Simulation summary

| Crystal | Symmetry | Case | measured | Method | Remark | Result |
|---|---|---|---|---|---|---|
| rhombohedral FeBiO3 | - | neutral bismuth-site vacancy, 30-atom cell | - | RPBE | - | calculated max. energy gap near EF 0.222 eV; calculated HOMO-LUMO energy gap ΔEHL 0.000 eV |
| moissanite-6H (SiC) | - | arsenic dopant on a carbon site (site 1 of 3), 1 in 24 | undoped SiC (6H, P63mc): band gap 3.0 eV (indirect) | GFN1-xTB (tight binding) | - | calculated max. energy gap near EF 1.013 eV; calculated HOMO-LUMO energy gap ΔEHL 0.000 eV |
| GaAlCu2S4 | No. 164 | neutral gallium-site vacancy, 32-atom cell | - | HSE06 | doubtful: the moment doesn't fit the electron count, so bands are partly filled on this k-mesh | calculated max. energy gap near EF 0.995 eV; calculated HOMO-LUMO energy gap ΔEHL 0.000 eV; total spin magnetic moment of the cell 2.001 Bohr magnetons; maximum spin magnetic moment on a single atom 0.206 Bohr magnetons |
| C | No. 227 | substitutional silicon, 1 in 32 | undoped C (diamond, Fd-3m): band gap 5.4 eV (298 K) | r²SCAN+D4 | - | calculated max. energy gap near EF 3.958 eV; calculated HOMO-LUMO energy gap ΔEHL 3.958 eV |
| Li2TaSbO6 | R3 | neutral Li interstitial, 40-atom cell | - | PW91 | - | calculated max. energy gap near EF 3.101 eV; calculated HOMO-LUMO energy gap ΔEHL 0.000 eV |
| ScInAl2N4 | Pm | neutral N vacancy (next to 1 Al, 2 In and 1 Sc), 32-atom cell | - | PBE | doubtful: the moment doesn't fit the electron count, so bands are partly filled on this k-mesh | calculated max. energy gap near EF 1.867 eV; calculated HOMO-LUMO energy gap ΔEHL 0.000 eV |
| Sc2Ge2Te5 | No. 164 | neutral scandium-site vacancy, 36-atom cell | - | rev-vdW-DF2 | doubtful: the moment doesn't fit the electron count, so bands are partly filled on this k-mesh | calculated max. energy gap near EF 0.571 eV; calculated HOMO-LUMO energy gap ΔEHL 0.000 eV |
| ordered Hf0.5Zr0.5O2 | No. 115 | - | - | PBE0@PBE | - | calculated max. energy gap near EF 7.000 eV; calculated HOMO-LUMO energy gap ΔEHL 7.000 eV |